{"compound": "O monovacancy close to the am-SiO2/beta-Ga2O3(-201) heterointerface", "system": "1.0 Å into the β-Ga2O3 from interface 1, at a site bonded to 3 Ga + 1 Si", "method": "TASK", "remark": "one site in one model; a metastable level in HSE06; the same calculation in HSE06 missed its lab check", "(+1/0) trap energy level above the β-Ga2O3 valence band (E_T − E_V) [eV]": 2.67}
{"compound": "an O vacancy near the interface of amorphous Al2O3 on β-Ga2O3(-201)", "system": "0.7 Å into the amorphous Al2O3 from interface 2", "method": "TASK", "remark": "one site in one model; a metastable level in HSE06; the same calculation in HSE06 missed its lab check", "(+1/0) trap energy level above the β-Ga2O3 valence band (E_T − E_V) [eV]": 3.10}